Simulation summary

Q: What does HSE give for Ga2Mo3O12 (space group Pbcn)?
A: The calculated band gap Eg is 5.43 eV.

Q: What does HSE give for Li2MgSiTe4 (space group I-4)?
A: The calculated band gap Eg is 2.57 eV.

Q: What does HSE give for MoBTe3 (space group P-3m1)?
A: The calculated band gap Eg is 1.32 eV.

Task: estimate the HSE result for Cs7CaTe5F23 (space group P-1).
Answer: calculated band gap Eg 2.84 eV

Q: What does HSEsol give for CsAgSiTe3 (space group Cmcm)?
A: The calculated band gap Eg is 1.67 eV.

Q: What does r²SCAN give for PdAuIn2 (space group Fm-3m)?
A: The calculated band gap Eg is 0.00 eV.

Q: What does HSE give for DyIn3O6 (space group Pcca) (remark: 4f levels left out)?
A: The calculated band gap Eg is 3.06 eV.

Q: What does HSE give for Pt2Br3F5 (space group P-1)?
A: The calculated band gap Eg is 2.35 eV.

Q: What does HSEsol give for ZnAl4SiAs6 (space group I-42d)?
A: The calculated band gap Eg is 1.85 eV.

Q: What does r²SCAN give for TiRuOsAl (space group F-43m)?
A: The calculated band gap Eg is 0.00 eV.

Q: What does r2SCAN+rVV10 give for TlCaF5·H2O (space group Cm)?
A: The calculated band gap Eg is 2.10 eV.

Task: estimate the r²SCAN result for Hf5As4 (space group P63/mcm).
Answer: calculated band gap Eg 0.00 eV

Task: estimate the r²SCAN result for K2BaAu4 (space group Immm).
Answer: calculated band gap Eg 0.00 eV

Task: estimate the HSE06 with spin-orbit coupling result for BaPdS2 (space group Cmcm).
Answer: calculated band gap Eg 1.32 eV

Q: What does HSE give for KErS2 (space group R-3m) (remark: 4f levels left out)?
A: The calculated band gap Eg is 3.30 eV.

Q: What does HSE give for SrCa3N2F2 (space group R-3m)?
A: The calculated band gap Eg is 2.83 eV.